Calculated properties

- dried amorphous SiO2, with strained, exposed Si and 1.4 free OH per nm², reaction Si2H6 → SiH2(SiH3)* + H* (opening one of the surface's Si-O bonds), 1.45 nm² cell, gas at 10 Pa: transition-state theory on ωB97M-V//r²SCAN+rVV10 (remark: r2SCAN+rVV10 missed its lab check on sticking probabilities; a lower, reacted state exists; one patch of a glass that a learned potential made; the slab has a lower form) activation energy for reaction out of the adsorbed state from the Arrhenius equation at 250 °C 0.44 eV, log10 k_fwd (k_fwd in s⁻¹, adsorbed reactant) at 250 °C 6.5, log10 of the back-reaction rate constant in s⁻¹ at 250 °C -3.1, log10 of the forward rate per site in s⁻¹ at 250 °C, ignoring the reverse reaction -0.2
- Ga2O3 [C2/m], β-gallia-type structure, axes b < c < a, β = 104°, in uniaxial strain normal to (100), lateral lattice held: DFT-r2SCAN ρv² of the slowest elastic wave at 6% elongation 33.8 GPa, ρv² of the slowest elastic wave at 7.5% elongation 32.3 GPa
- zinc-blende SiGe [F-43m], Pd on Si's site, an ordered alloy, net spin 1 μB at charge +1 and 0 μB at charge 0: DD-r²SCAN (remark: the same atoms are lower as another defect; the spin is unsure; such barriers missed their lab check, and real ones can be far lower) Marcus-theory energy barrier to electron capture, initial charge +1 1.19 eV, Marcus-theory energy barrier to hole capture, initial charge 0 0.04 eV
- gaseous Rh(MeCp)(CO), name: carbonyl(methylcyclopentadienyl)rhodium: PBE0-D3(BJ)//ωB97X-D3(BJ) (remark: not checked against measurements; lacks the spin-orbit correction) vertical detachment energy of the anion 1.71 eV